compound; symmetry; case; measured; functional; remark; result
triclinic Au1 Se3 W1; P-1; -; -; r2SCAN+rVV10; -; volume per atom 22.4 A^3/atom
cubic Cd1 Se1; I432; start: HSE06; Cd1 Se1 (hexagonal, P63mc): band gap = 1.7 eV; G0W0 from HSE06; -; "minimum direct G0W0 band gap (HSE06 starting point) 2.18 eV; G0W0 offset of the lowest direct gap above the band gap (HSE06 starting point) 0.00 eV"
Ba2MnAlN3; P-1; -; -; r2SCAN; -; "max. atomic moment 3.50 μB; magnetisation μ_0M 0.00 T; energy by which FM order is favored over the best competing order -175 meV per magnetic atom"
trigonal Ni1 Sc2 Se5; P-3m1; -; -; r2SCAN+rVV10; -; magnetic moment 0.00 Bohr magnetons per atom
SrCaMoO5; P212121; -; -; r2SCAN+rVV10; -; calculated E_g 3.31 eV
orthorhombic Al1 Fe3 O6; Pna2_1; -; -; r2SCAN+U; -; volume per atom 10.2 A^3/atom
monoclinic O4 Pd1 Sc2; P2_1/c; -; -; r2SCAN; -; "theoretical density 5.18 g/cm^3; E_compound − E_competing phases 107 meV per atom; cohesive energy E_c 6.18 eV per atom; N(E_F) 0.05 per eV per atom"
tetragonal Ga2 Pd1 Se4; I-42d; -; -; r2SCAN+rVV10; -; volume per atom 26.2 A^3/atom
tetragonal Ge1 O6 Tc2; P4_2/mnm; -; -; r2SCANh; -; magnetic moment 0.00 Bohr magnetons per atom
monoclinic Ca4 Si2 Sr1; Cm; -; -; r2SCAN; the magnetic order is undecided; "max. atomic moment 0.06 μB; magnetisation μ_0M 0.01 T; magnitude of the spin polarization at the Fermi level 14 %"
Sr3CoNbN4; Pnna; -; -; r2SCAN; -; volume per atom 16.6 A^3/atom
Cu2AgP2; P-1; -; -; r2SCAN+rVV10; -; magnetic moment 0.00 Bohr magnetons per atom